DFT results

Crystal & Case & Method & Remark & Result \\
\hline
2H-WSe₂ (P63/mmc) substitutionally doped with hafnium to 6.7×10²⁰ cm⁻³ (4.17% of the tungsten sites) & ordered uncharged dopants in a bulk layered crystal, r2SCAN+rVV10-optimized lattice of the undoped material, spin-orbit effects ignored & r2SCAN on r2SCAN+rVV10 geometries & not checked against measurements & energy shift on doping of the lowest component of the split conduction band minimum -0.014 eV; unfolding weight of the lowest-energy CBM sublevel 37 %; doping-induced shift of the second-lowest level of the split conduction band edge 0.049 eV; unfolding weight of the second CBM sublevel in order of increasing energy 29 %; doping-induced shift of the third-lowest CBM sublevel 0.121 eV; third-lowest split CB-edge level spectral weight 29 % \\
In-doped CdTe (F-43m, 9.0×10²⁰ cm⁻³, 6.25% of Cd sites substituted) & regular array of uncharged dopant atoms, r2SCAN+rVV10-optimized cell of the undoped host, spin-orbit effects omitted & HSE06 on r2SCAN geometries & not checked against measurements; its carriers are neither clearly free nor bound; the conduction band edge is ill-defined & doping-induced shift of the lowest sublevel of the split conduction band edge (majority spin) -0.403 eV; spectral weight of the lowest sublevel of the split conduction band edge (majority spin) 77 %; ΔE on doping (2nd-lowest sublevel of the split CB edge, majority spin) 0.738 eV; majority-spin weight of the second-lowest level split from the CBM 22 % \\